Computed values

HgSnS₂ in No. 164 was studied in AM05 (remark: doubtful: the gap is so narrow that the bands may be inverted), where its CBM effective mass equals 0.38 mₑ. In3GaS3Se3 in R3 was studied in DFT-LDA, where its minimum optical phonon frequency ω_min at the Γ point (imaginary modes negative) equals 49.99 cm-1. Within r²SCAN, ordered Sc₀.₅In₀.₅N in No. 156 (at 12 GPa) is found to have a minimum optical phonon frequency ω_min at the Γ point (imaginary modes negative) of 176.3 cm-1, a Tr(κL)/3 at 300 K of 47.87 W/(m·K), a lattice contribution to the thermal conductivity normal to the c axis at 300 K of 41.03 W/(m·K), a lattice thermal conductivity κL along c at 300 K of 61.53 W/(m·K) and a Tr(κL)/3 at 300 K with zero isotopic mass variance of 47.98 W/(m·K). Within DFT-LDA, ordered CdS₀.₇₅Te₀.₂₅ in No. 6 (remark: doubtful: the gap is so narrow that the bands may be inverted) is found to have a CBM effective mass of 0.08 mₑ. Within r²SCAN, CuSrTeF in No. 129 (+2.4% uniaxial strain along [100], other dimensions held) is found to have a calculated Eg of 1.69 eV. Within r²SCAN, ScCsGeBr₆ in No. 149 (at 1 GPa) is found to have a volume of 36.8 A^3/atom. Cs2K2OAt2 in I4/mmm was studied in PET-MAD-S 1.6 (machine-learned potential), where its volume equals 44.2 A^3/atom. Within SCAN, ordered CuIn₀.₅Al₀.₅S₂ in No. 121 is found to have a calculated Eg of 0.86 eV.